[SCAN] LuAlO3 in #167: V/N = 9.7 Å³ per atom